Computed values

Ta_Al in wurtzite AlN in P6_3mc, hexagonal (charge +1, spin 1/2, about Cs symmetry, nucleus: Al with 4 N at 1.87 to 1.91 Å, 3.03 Å from the atom with the most spin) was studied in hybrid DFT (HSE06) (remark: the isotropic part lacks core polarization), where its ²⁷Al isotropic hyperfine coupling constant equals 39.8 MHz and its ²⁷Al anisotropic hyperfine constant b (A∥ = a + 2b) equals 1.14 MHz.